Si (Fd-3m) substitutionally doped with 1.5×10²¹ cm⁻³ Zn (3.12 at.%), periodic array of neutral dopants, at the undoped r2SCAN lattice, no spin-orbit coupling by TASK on r²SCAN geometries (remark: the same calculation in HSE06 missed its lab check; the band is ill-defined at some k-points; the mass is rough, as the band is strongly mixed) => optical effective mass of the holes 0.427 m_e, unscreened plasma energy 3.16 eV
BAs (F-43m) with a substitutional magnesium concentration of 2.3×10²¹ cm⁻³ (6.25% of the boron sublattice), periodic array of neutral dopants, at the undoped r2SCAN lattice, no spin-orbit coupling by LAK on r²SCAN geometries (remark: the same calculation in HSE06 missed its lab check; the mass is rough, as the band is strongly mixed) => optical effective mass of the holes 0.447 m_e, unscreened plasma energy 2.65 eV
BP (F-43m) with C on 6.25% of the P sites (2.7×10²¹ cm⁻³), periodic array of neutral dopants, at the undoped r2SCAN lattice, no spin-orbit coupling by HSE06 on r²SCAN geometries (remark: this method missed its lab check) => optical effective mass of the holes 0.435 m_e, unscreened plasma energy 2.91 eV
BP (F-43m) with a substitutional silicon concentration of 1.3×10²¹ cm⁻³ (3.12% of the phosphorus sublattice), periodic array of neutral dopants, at the undoped r2SCAN lattice, no spin-orbit coupling by TASK on r²SCAN geometries (remark: the same calculation in HSE06 missed its lab check) => optical effective mass of the holes 0.385 m_e, unscreened plasma energy 2.19 eV
Si₃Ge (P-4m2) with a substitutional B concentration of 1.9×10²⁰/cm³ (0.521% of Si lattice sites), ordered alloy, periodic array of neutral dopants, site beside 4 Si, at the undoped r2SCAN lattice, site symmetry -42m, no spin-orbit coupling by TASK on r²SCAN geometries (remark: the same calculation in HSE06 missed its lab check; another form is close in energy, and other methods may prefer it) => optical effective mass of the holes 0.287 m_e, unscreened plasma energy 0.952 eV
InAlP₂ (P-4m2) with a substitutional Cd concentration of 3.4×10²⁰/cm³ (3.12% of In lattice sites), ordered alloy, periodic array of neutral dopants, at the undoped r2SCAN lattice, no spin-orbit coupling by LAK on r²SCAN geometries (remark: the same calculation in HSE06 missed its lab check; the mass is rough, as the band is strongly mixed) => optical effective mass of the holes 0.682 m_e, unscreened plasma energy 0.830 eV